Computed values

With G0W0@ωB97X-D3(BJ)//ωB97X-D3(BJ), we obtain for gaseous MgCp(OSiMe3) (name: (cyclopentadienyl)(trimethylsiloxo)magnesium) (remark: not checked against measurements) an electron binding energy of occupied level 14, numbered downward from the highest with degenerate levels taken together of 22.4 eV, an electron binding energy of occupied level 15, numbered downward from the highest with degenerate levels taken together of 22.8 eV, an electron binding energy of occupied level 16, numbered downward from the highest with degenerate levels taken together of 27.3 eV and an electron binding energy of occupied level 17, numbered downward from the highest with degenerate levels taken together of 28.0 eV.

Calculations on gaseous SnCl2(PMe3) (name: dichloro(trimethylphosphine)tin) with G0W0@ωB97X-D3(BJ)//ωB97X-D3(BJ) (remark: not checked against measurements) yield an electron binding energy of occupied level 14, numbered downward from the highest with degenerate levels taken together of 18.8 eV, an electron binding energy of occupied level 15, numbered downward from the highest with degenerate levels taken together of 23.3 eV, an electron binding energy of occupied level 16, numbered downward from the highest with degenerate levels taken together of 23.4 eV and an electron binding energy of occupied level 17, numbered downward from the highest with degenerate levels taken together of 25.3 eV.

With G0W0@ωB97X-D3(BJ)//ωB97X-D3(BJ), we obtain for gaseous SnCl4(OH2) (name: aquatetrachlorotin) (remark: not checked against measurements) an electron binding energy of occupied level 14, numbered downward from the highest with degenerate levels taken together of 25.9 eV and an electron binding energy of occupied level 15, numbered downward from the highest with degenerate levels taken together of 34.1 eV.

With G0W0@ωB97X-D3(BJ)//ωB97X-D3(BJ), we obtain for gaseous SiF(NMe2)3 (name: tris(dimethylamino)fluorosilane) (remark: not checked against measurements) an electron binding energy of occupied level 14, numbered downward from the highest with degenerate levels taken together of 20.3 eV, an electron binding energy of occupied level 15, numbered downward from the highest with degenerate levels taken together of 21.3 eV, an electron binding energy of occupied level 16, numbered downward from the highest with degenerate levels taken together of 22.9 eV, an electron binding energy of occupied level 17, numbered downward from the highest with degenerate levels taken together of 27.5 eV, an electron binding energy of occupied level 18, numbered downward from the highest with degenerate levels taken together of 28.1 eV and an electron binding energy of occupied level 19, numbered downward from the highest with degenerate levels taken together of 36.2 eV.

With G0W0@ωB97X-D3(BJ)//ωB97X-D3(BJ), we obtain for gaseous Te(SiMe3)2 (name: bis(trimethylsilyl)tellurium) (remark: not checked against measurements) an electron binding energy of occupied level 14, numbered downward from the highest with degenerate levels taken together of 23.0 eV.

With G0W0@ωB97X-D3(BJ)//ωB97X-D3(BJ), we obtain for gaseous Ga(NEt2)3 (name: tris(diethylamido)gallium) (remark: not checked against measurements) an electron binding energy of occupied level 14, numbered downward from the highest with degenerate levels taken together of 15.4 eV, an electron binding energy of occupied level 15, numbered downward from the highest with degenerate levels taken together of 15.6 eV, an electron binding energy of occupied level 16, numbered downward from the highest with degenerate levels taken together of 15.9 eV, an electron binding energy of occupied level 17, numbered downward from the highest with degenerate levels taken together of 16.4 eV, an electron binding energy of occupied level 18, numbered downward from the highest with degenerate levels taken together of 18.7 eV and an electron binding energy of occupied level 19, numbered downward from the highest with degenerate levels taken together of 19.2 eV.

Calculations on gaseous ZnMe(OSiMe3) (name: methyl(trimethylsiloxo)zinc) with G0W0@ωB97X-D3(BJ)//ωB97X-D3(BJ) (remark: not checked against measurements) yield an electron binding energy of occupied level 14, numbered downward from the highest with degenerate levels taken together of 22.2 eV, an electron binding energy of occupied level 15, numbered downward from the highest with degenerate levels taken together of 22.6 eV and an electron binding energy of occupied level 16, numbered downward from the highest with degenerate levels taken together of 28.7 eV.

With G0W0@ωB97X-D3(BJ)//ωB97X-D3(BJ), we obtain for gaseous Ge(NHMe)4 (name: tetrakis(methylamino)germane) (remark: not checked against measurements) an electron binding energy of occupied level 14, numbered downward from the highest with degenerate levels taken together of 21.3 eV, an electron binding energy of occupied level 15, numbered downward from the highest with degenerate levels taken together of 21.9 eV, an electron binding energy of occupied level 16, numbered downward from the highest with degenerate levels taken together of 26.6 eV and an electron binding energy of occupied level 17, numbered downward from the highest with degenerate levels taken together of 27.4 eV.